lanthanum tribromide (#176), in the unit cell of LaCl3 by PBE -> shear modulus (Hill average) 21.46 GPa, Young's modulus (Hill average) 57.27 GPa, elastic constant C11 72.39 GPa, elastic constant C12 38.86 GPa, elastic constant C13 56.08 GPa
rock-salt strontium monotelluride (#225), (111) in-plane biaxial strain of +1.2% by PBEsol -> shear modulus (Hill average) 21.32 GPa, Young's modulus (Hill average) 52.86 GPa, energy relative to the unstrained cell 1.770 meV/atom, mean in-plane stress, positive in tension 0.665 GPa, Poisson's ratio (Hill average) 0.240